amorphous InGaZnO4 of low density (4.75 g/cm³), In atom (bonded to 5 O and 1 H; to 6 O without the defect; 2.34 Å from the defect) at an O vacancy holding one H (charge +1; as H on metal; the missing O was bonded to 1 In, 2 Ga and 1 Zn; nearest metals Ga at 1.9 Å, Ga at 2.2 Å, In at 2.3 Å, Zn at 2.5 Å and Ga at 3.0 Å) | HSE06 on r²SCAN geometries (remark: such values missed their lab check, which had only other elements; a learned potential made the glass; the sign means little, as η is near 1) | quadrupole coupling C_Q of ¹¹⁵In: 210 MHz